{"formula": "TiN", "sg": "Fm-3m", "case": "ordered alloy with Mn on 1 of 8 Ti sites, neutral Ti7MnN8 cell of symmetry Fm-3m", "xc": "RPBE", "average cell edge a reduced to the host unit cell [angstrom]": 4.282}
{"formula": "Cu", "sg": "Fm-3m, No. 225", "case": "periodically ordered alloy containing 1 Ga_Cu per 16 Cu lattice sites, neutral Im-3m Cu15Ga cell", "xc": "RPBE", "average cell edge a reduced to the host unit cell [angstrom]": 3.692}
{"formula": "W", "sg": "Im-3m", "case": "ordered alloy with Y on 1 of 16 W sites, neutral W15Y cell of symmetry Pm-3m", "xc": "DFT (PBEsol)", "average cell edge a reduced to the host unit cell [angstrom]": 3.179}
{"formula": "Mo", "sg": "Im-3m, No. 229", "case": "periodically ordered alloy containing 1 Cu_Mo per 16 Mo lattice sites, charge-neutral Mo15Cu cell with Pm-3m symmetry", "xc": "r2SCAN meta-GGA", "average cell edge a reduced to the host unit cell [angstrom]": 3.139}